Simulation summary

Crystal  Symmetry  Theory  Remark  top zone-centre optical mode [cm⁻¹]
Zr5NbC2N4  #187  PBEsol  without LO-TO splitting  687
CoAlSi  #11  PBEsol  without LO-TO splitting  458